DFT results

At the DFT-PBEsol level, orthorhombic Sc₄SbTe₃ [Pmm2] shows an electronic density of states near the Fermi level (within about 0.2 eV) of 0.642 states/eV per atom, a Hill shear modulus of 39.67 GPa, a Hill-averaged Young's modulus of 100.2 GPa, a Poisson's ratio νH in the Hill approximation of 0.262, a polycrystalline longitudinal sound velocity of 4.634 km/s and a polycrystalline transverse sound velocity of 2.631 km/s.
At the PET-OMat-S (machine-learned potential) level, MoCo7 [P-6m2] shows a bulk elastic modulus of 178 GPa.
According to WC, ZnSnP14 [Pnma] (+1.5% uniaxial strain along [010]) has an energy relative to the unstrained structure of 2.037 meV/atom and a uniaxial stress (+ tensile, − compressive) of 2.206 GPa.
According to DFT-r2SCAN, alpha-zinc pyrovanadate [C2/c] has a hole eff. mass (directional harmonic avg.) of 2.123 mₑ.